DFT results

- KMnMoO4F (C2/c): DFT (r2SCAN) largest site-resolved magnetic moment 4.13 μ_B, magnetization 0.00 T, energy of the lowest non-ferromagnetic order relative to the ferromagnetic state -33 meV per magnetic atom